gaseous SiMe2(OEt)2 (name: diethoxydimethylsilane) was studied in G0W0@ωB97X-D3(BJ)//ωB97X-D3(BJ) (remark: not checked against measurements), where its binding energy of occupied level 16, counted from the highest, with levels of like energy grouped equals 20.5 eV, its binding energy of occupied level 17, counted from the highest, with levels of like energy grouped equals 22.2 eV, its binding energy of occupied level 18, counted from the highest, with levels of like energy grouped equals 22.7 eV, its binding energy of occupied level 19, counted from the highest, with levels of like energy grouped equals 24.1 eV and its binding energy of occupied level 20, counted from the highest, with levels of like energy grouped equals 30.9 eV.